crystal	symmetry	case	method	remark	formation energy [eV]
SrCo6S8	R-3	neutral Co vacancy, 30-atom cell, from the pure elements	r2SCAN-L	doubtful: it includes the strain energy of another functional's geometry	1.13